Simulation summary

We ran r2SCAN meta-GGA on trigonal Ga2NAs in P3m1 (ε_biax = +1% in the (0001) plane) and found that its resistivity from phonons at 300 K (in the basal plane) is 44.76 μΩ cm, its resistivity from phonons at 300 K (along c) is 74.87 μΩ cm, its electron-phonon coupling constant λ is 0.245 and its electrons' mean free path at 300 K is 13.45 nm.
We ran DFT (PBEsol) on hexagonal KCdSb in P63/mmc and found that its shear modulus (Hill average) is 16.36 GPa, its Young's modulus (Hill average) is 40.06 GPa, its elastic constant C11 is 81.03 GPa, its elastic constant C12 is 30.74 GPa, its elastic constant C13 is 8.81 GPa and its elastic constant C33 is 19.51 GPa.
We ran HSE06+D3(BJ) on rhombohedral CeOHI in R-3m and found that its calculated smallest direct gap is 1.782 eV, its hole mass (harmonic mean over directions) is 1.026 m_e, its shear modulus (Hill average) is 34.88 GPa, its Young's modulus (Hill average) is 86.46 GPa, its elastic constant C11 is 168.4 GPa and its elastic constant C12 is 35.00 GPa.
When tetragonal Mg2ZnO3 in I4/mmm ([110] axis strained uniaxially by -2.4%) is calculated with GW (G0W0 from r2SCAN), the calculated band gap is 4.8 eV.
When monoclinic ScInAl2N4 in P2/m (external pressure of 4 GPa) is calculated with DD-r2SCANH, the calculated smallest direct gap is 3.311 eV.
We ran DFT-LDA on tetragonal TiNi2Si2 in I4/mmm and found that its volume is 12 Å³ per atom.
When hexagonal LuAuO2 in P63/mmc is calculated with MACE-MPA-0 (machine-learned potential) (remark: without LO-TO splitting), the highest zone-center phonon frequency is 663 cm⁻¹.
We ran SevenNet-0 (machine-learned potential) on NaRhF6 in R-3 (-1.6% biaxial strain in the (0001) plane) (remark: doubtful: it relaxed to a cell whose proportions differ from the given one's by over 8%) and found that its volume is 16 Å³ per atom.
We ran r2SCAN+SOC on trigonal Zn2ZrN2 in P-3m1 and found that its volume is 13 Å³ per atom.
When trigonal In3Al3NP5 in P3m1 is calculated with N12 (remark: without LO-TO splitting), the highest zone-center phonon frequency is 517 cm⁻¹.
We ran DFT (PBEsol) on trigonal BaMgSbH in P3m1 and found that its volume is 24 Å³ per atom.
When rhombohedral MgAsSe3 in R-3 is calculated with rVV10, the shear modulus (Hill average) is 16.26 GPa, the Young's modulus (Hill average) is 41.07 GPa, the elastic constant C11 is 80.23 GPa, the elastic constant C12 is 23.81 GPa, the elastic constant C13 is 11.50 GPa and the elastic constant C33 is 33.63 GPa.
When tetragonal TiRhAl2 in I4/mmm (external pressure of 4.5 GPa) is calculated with MACE-MPA-0 (machine-learned potential) (remark: doubtful), the lowest optical phonon at the zone centre (negative if imaginary) is 128.8 cm⁻¹.
When Ag2CdPbTe4 in I-42m is calculated with DFT (PBEsol), the formation energy is -0.1 eV per atom.
We ran optPBE-vdW on HfZrSe2Te2 in Cm (+3% biaxial strain in the (100) plane, other dimensions held) and found that its energy relative to the unstrained cell is 14.21 meV/atom and its mean in-plane stress, positive in tension is 2.601 GPa.
We ran rMS-RPBEl on tetragonal Au2GaAlSe4 in I-42m and found that its volume is 25 Å³ per atom.